Computed values

According to r2SCAN meta-GGA, the Zr-W-Mn compound ZrWMn [Imma, no. 74] has an electron occupation of the 4d subshell per zirconium atom of 3.1, a centre of gravity of the occupied Zr 4d states with respect to the Fermi energy of -1.91 eV, an electron occupation of the 5d subshell per tungsten atom of 5.1, a centre of gravity of the occupied W 5d states with respect to the Fermi energy of -2.40 eV, an electron occupation of the 3d subshell per manganese atom of 5.7 and a centre of gravity of the occupied Mn 3d states with respect to the Fermi energy of -2.21 eV.
At the r2SCAN meta-GGA level, mimetite (Pb$_{5}$(AsO$_{4}$)$_{3}$Cl) shows an electron occupation of the 6s subshell per lead atom of 1.9, a VBM-referenced center of mass of the occupied Pb 6s partial DOS of -5.17 eV, an electron occupation of the 6p subshell per lead atom of 0.9, a VBM-referenced center of mass of the occupied Pb 6p partial DOS of -3.13 eV, an electron occupation of the 4s subshell per arsenic atom of 0.5 and a VBM-referenced center of mass of the occupied As 4s partial DOS of -8.50 eV.
According to r2SCAN meta-GGA, the Sc-Pd-Au-In compound Sc$_{3}$PdAuIn$_{3}$ [P-6, no. 174] has an electron occupation of the 3d subshell per scandium atom of 1.8, a centre of gravity of the occupied Sc 3d states with respect to the Fermi energy of -2.07 eV, an electron occupation of the 4d subshell per palladium atom of 9.2, a centre of gravity of the occupied Pd 4d states with respect to the Fermi energy of -3.75 eV, an electron occupation of the 5d subshell per gold atom of 9.5 and a centre of gravity of the occupied Au 5d states with respect to the Fermi energy of -5.44 eV.
At the r2SCAN meta-GGA level, calcium ruthenium oxide (Ca$_{3}$RuO$_{6}$) [R-3, no. 148] shows an electron occupation of the 4d subshell per ruthenium atom of 5.4, a centre of gravity of the occupied Ru 4d states with respect to the Fermi energy of -4.83 eV, an electron occupation of the 2p subshell per oxygen atom of 5.1 and a centre of gravity of the occupied O 2p states with respect to the Fermi energy of -2.44 eV.
According to r2SCAN meta-GGA, K4P2O6·4H2O [Cc] has an electron occupation of the 2p subshell per oxygen atom of 5.1 and a VBM-referenced center of mass of the occupied O 2p partial DOS of -3.14 eV.
At the r2SCAN meta-GGA level, scandium zirconium niobium oxide (Sc$_{2}$ZrNbO) [P4/mmm, no. 123] shows an electron occupation of the 2p subshell per oxygen atom of 4.9 and a centre of gravity of the occupied O 2p states with respect to the Fermi energy of -6.52 eV.
At the r2SCAN meta-GGA level, Ti4W2In3C3 [C2/c] shows an electron occupation of the 3d subshell per titanium atom of 2.9, a centre of gravity of the occupied Ti 3d states with respect to the Fermi energy of -2.63 eV, an electron occupation of the 5d subshell per tungsten atom of 4.9, a centre of gravity of the occupied W 5d states with respect to the Fermi energy of -3.52 eV, an electron occupation of the 5s subshell per indium atom of 1.1 and a centre of gravity of the occupied In 5s states with respect to the Fermi energy of -6.09 eV.
At the r2SCAN meta-GGA level, the Mg-V-Ir compound MgV$_{4}$Ir$_{5}$ [P4/mmm, no. 123] shows an electron occupation of the 3d subshell per vanadium atom of 3.8, a centre of gravity of the occupied V 3d states with respect to the Fermi energy of -2.45 eV, an electron occupation of the 5d subshell per iridium atom of 8.0 and a centre of gravity of the occupied Ir 5d states with respect to the Fermi energy of -3.45 eV.
At the r2SCAN meta-GGA level, the Hf-Fe-Co compound Hf$_{4}$FeCo [I422, no. 97] shows an electron occupation of the 5d subshell per hafnium atom of 3.1, a centre of gravity of the occupied Hf 5d states with respect to the Fermi energy of -1.86 eV, an electron occupation of the 3d subshell per iron atom of 6.9, a centre of gravity of the occupied Fe 3d states with respect to the Fermi energy of -1.74 eV, an electron occupation of the 3d subshell per cobalt atom of 7.8 and a centre of gravity of the occupied Co 3d states with respect to the Fermi energy of -2.06 eV.
According to r2SCAN meta-GGA, calcium tin germanide (Ca$_{2}$SnGe$_{2}$) [P4/mbm, no. 127] has an electron occupation of the 4p subshell per germanium atom of 3.4 and a centre of gravity of the occupied Ge 4p states with respect to the Fermi energy of -2.37 eV.
At the r²SCAN+U level, chromium antimonate [I-4m2, no. 119] shows an electron occupation of the 2p subshell per oxygen atom of 5.0 and a VBM-referenced center of mass of the occupied O 2p partial DOS of -3.98 eV.
According to r2SCAN meta-GGA, lanthanum aluminum germanide (La$_{3}$Al$_{2}$Ge$_{4}$) [C2/m, no. 12] has an electron occupation of the 4s subshell per germanium atom of 1.3, a centre of gravity of the occupied Ge 4s states with respect to the Fermi energy of -9.22 eV, an electron occupation of the 4p subshell per germanium atom of 2.8 and a centre of gravity of the occupied Ge 4p states with respect to the Fermi energy of -3.34 eV.
According to r2SCAN meta-GGA, the Mg-Hf compound MgHf$_{8}$ [I4/mmm, no. 139] has an electron occupation of the 5d subshell per hafnium atom of 3.1 and a centre of gravity of the occupied Hf 5d states with respect to the Fermi energy of -1.49 eV.
At the r2SCAN meta-GGA level, lithium zinc germanide (Li$_{2}$ZnGe) [F-43m, no. 216] shows an electron occupation of the 3d subshell per zinc atom of 10, a VBM-referenced center of mass of the occupied Zn 3d partial DOS of -8.40 eV, an electron occupation of the 4s subshell per germanium atom of 1.6, a VBM-referenced center of mass of the occupied Ge 4s partial DOS of -9.43 eV, an electron occupation of the 4p subshell per germanium atom of 4.3 and a VBM-referenced center of mass of the occupied Ge 4p partial DOS of -3.43 eV.
According to r²SCAN+rVV10, ThP$_{2}$S$_{6}$ [P4$_{2}$/m, no. 84] has an electron occupation of the 6d subshell per thorium atom of 2.2, an electron occupation of the 5f subshell per thorium atom of 0.6, a VBM-referenced center of mass of the occupied Th 5f partial DOS of -1.27 eV, an electron occupation of the 3p subshell per phosphorus atom of 2.9, an electron occupation of the 3p subshell per sulfur atom of 4.4 and a VBM-referenced center of mass of the occupied S 3p partial DOS of -2.05 eV.
At the r²SCAN+U+rVV10 level, FeH$_{2}$C$_{8}$O$_{8}$F$_{12}$ [P-1, no. 2] shows an electron occupation of the 2p subshell per oxygen atom of 4.6, a VBM-referenced center of mass of the occupied O 2p partial DOS of -5.29 eV, an electron occupation of the 2p subshell per fluorine atom of 5.2 and a VBM-referenced center of mass of the occupied F 2p partial DOS of -6.69 eV.
At the r²SCAN+U+rVV10 level, FeRbCs2Cl6 [Fm-3m] shows an electron occupation of the 5p subshell per cesium atom of 6.0, a VBM-referenced center of mass of the occupied Cs 5p partial DOS of -6.18 eV, an electron occupation of the 4p subshell per rubidium atom of 6.0, a VBM-referenced center of mass of the occupied Rb 4p partial DOS of -8.45 eV, an electron occupation of the 3d subshell per iron atom of 5.7 and a VBM-referenced center of mass of the occupied Fe 3d partial DOS of -5.52 eV.
According to r²SCAN+rVV10, RbCu$_{2}$IBr$_{2}$ [P2$_{1}$/m, no. 11] has an electron occupation of the 4p subshell per bromine atom of 5.6 and a VBM-referenced center of mass of the occupied Br 4p partial DOS of -3.00 eV.
At the r²SCAN+U level, KV(SO$_{4}$)$_{2}$ [C2/m, no. 12] shows an electron occupation of the 2p subshell per oxygen atom of 4.9 and a VBM-referenced center of mass of the occupied O 2p partial DOS of -4.28 eV.
According to r2SCAN meta-GGA, Zn2Ga3Al4 [C2/m] has an electron occupation of the 3d subshell per zinc atom of 9.9, a centre of gravity of the occupied Zn 3d states with respect to the Fermi energy of -7.93 eV, an electron occupation of the 4s subshell per gallium atom of 1.2, a centre of gravity of the occupied Ga 4s states with respect to the Fermi energy of -5.93 eV, an electron occupation of the 4p subshell per gallium atom of 2.3 and a centre of gravity of the occupied Ga 4p states with respect to the Fermi energy of -4.45 eV.
According to r2SCAN meta-GGA, the La-Au-Sn compound La$_{2}$AuSn$_{2}$ [C2/m, no. 12] has an electron occupation of the 5d subshell per lanthanum atom of 2.2, a centre of gravity of the occupied La 5d states with respect to the Fermi energy of -2.09 eV, an electron occupation of the 4f subshell per lanthanum atom of 0.1, a centre of gravity of the occupied La 4f states with respect to the Fermi energy of -1.61 eV, an electron occupation of the 5d subshell per gold atom of 9.6 and a centre of gravity of the occupied Au 5d states with respect to the Fermi energy of -5.05 eV.
At the r2SCAN meta-GGA level, Y$_{3}$(SeO$_{3}$)$_{4}$F [P6$_{3}$, no. 173] shows an electron occupation of the 2p subshell per fluorine atom of 5.6 and a VBM-referenced center of mass of the occupied F 2p partial DOS of -3.85 eV.
At the r2SCAN meta-GGA level, the Sc-Ir-Sn compound Sc$_{2}$IrSn [P4/mmm, no. 123] shows an electron occupation of the 5p subshell per tin atom of 3.0 and a centre of gravity of the occupied Sn 5p states with respect to the Fermi energy of -3.16 eV.
At the r2SCAN meta-GGA level, the Ag-Ga-Al compound AgGa$_{14}$Al [P4/mmm, no. 123] shows an electron occupation of the 3p subshell per aluminum atom of 1.8 and a centre of gravity of the occupied Al 3p states with respect to the Fermi energy of -5.01 eV.
According to r²SCAN+U, CsK2Cu2F7 [I4/mmm] has an electron occupation of the 5p subshell per cesium atom of 5.9, a VBM-referenced center of mass of the occupied Cs 5p partial DOS of -5.51 eV, an electron occupation of the 3p subshell per potassium atom of 6.0, a VBM-referenced center of mass of the occupied K 3p partial DOS of -11.33 eV, an electron occupation of the 3d subshell per copper atom of 9.1 and a VBM-referenced center of mass of the occupied Cu 3d partial DOS of -3.55 eV.
At the r2SCAN meta-GGA level, antiferroelectric sodium cyanide [Pmmn, no. 59] shows an electron occupation of the 2p subshell per carbon atom of 2.5, a VBM-referenced center of mass of the occupied C 2p partial DOS of -1.49 eV, an electron occupation of the 2p subshell per nitrogen atom of 3.7 and a VBM-referenced center of mass of the occupied N 2p partial DOS of -2.14 eV.
At the r²SCAN+rVV10 level, Y$_{6}$SnTe$_{3}$Se$_{2}$ [C2/m, no. 12] shows an electron occupation of the 5s subshell per tellurium atom of 1.6, a centre of gravity of the occupied Te 5s states with respect to the Fermi energy of -12.69 eV, an electron occupation of the 5p subshell per tellurium atom of 4.6, a centre of gravity of the occupied Te 5p states with respect to the Fermi energy of -4.32 eV, an electron occupation of the 4p subshell per selenium atom of 4.6 and a centre of gravity of the occupied Se 4p states with respect to the Fermi energy of -5.21 eV.
At the r2SCAN meta-GGA level, DyCoSi2 [Cmcm] shows an electron occupation of the 5d subshell per dysprosium atom of 2.3, a centre of gravity of the occupied Dy 5d states with respect to the Fermi energy of -2.94 eV, an electron occupation of the 3d subshell per cobalt atom of 8.1, a centre of gravity of the occupied Co 3d states with respect to the Fermi energy of -1.75 eV, an electron occupation of the 3p subshell per silicon atom of 2.9 and a centre of gravity of the occupied Si 3p states with respect to the Fermi energy of -3.62 eV.
According to r2SCAN meta-GGA, the Rh-Ga compound Rh$_{7}$Ga [Fm-3m, no. 225] has an electron occupation of the 4d subshell per rhodium atom of 8.2, a centre of gravity of the occupied Rh 4d states with respect to the Fermi energy of -2.92 eV, an electron occupation of the 4s subshell per gallium atom of 1.1, a centre of gravity of the occupied Ga 4s states with respect to the Fermi energy of -7.81 eV, an electron occupation of the 4p subshell per gallium atom of 2.2 and a centre of gravity of the occupied Ga 4p states with respect to the Fermi energy of -4.06 eV.
According to r²SCAN+rVV10, Sc$_{3}$Te$_{2}$Se$_{2}$ [C2/m, no. 12] has an electron occupation of the 3d subshell per scandium atom of 1.8, a centre of gravity of the occupied Sc 3d states with respect to the Fermi energy of -3.49 eV, an electron occupation of the 5s subshell per tellurium atom of 1.7, a centre of gravity of the occupied Te 5s states with respect to the Fermi energy of -12.22 eV, an electron occupation of the 5p subshell per tellurium atom of 4.7 and a centre of gravity of the occupied Te 5p states with respect to the Fermi energy of -3.78 eV.
At the r2SCAN meta-GGA level, lanthanum nickel gallium arsenide (LaNi$_{2}$GaAs) [P4/nmm, no. 129] shows an electron occupation of the 5d subshell per lanthanum atom of 2.3, a centre of gravity of the occupied La 5d states with respect to the Fermi energy of -2.73 eV, an electron occupation of the 4f subshell per lanthanum atom of 0.2, a centre of gravity of the occupied La 4f states with respect to the Fermi energy of -1.86 eV, an electron occupation of the 3d subshell per nickel atom of 8.9 and a centre of gravity of the occupied Ni 3d states with respect to the Fermi energy of -1.76 eV.
At the r2SCAN meta-GGA level, yttrium hafnium zirconium nitride (YHfZr$_{2}$N$_{4}$) [R3m, no. 160] shows an electron occupation of the 2p subshell per nitrogen atom of 4.1 and a centre of gravity of the occupied N 2p states with respect to the Fermi energy of -5.03 eV.